* calcium zinc oxysulfide [No. 186]: r2SCANh volume per atom 17.2 Å³ per atom
* beta-chromium oxyhydroxide [No. 31]: r2SCAN+U+rVV10 density 4.55 g/cm3, energy relative to competing phases -18 meV per atom; vs observed: CrO(OH) (bracewellite, Pnma): density 4.47 g/cm³ (single crystal)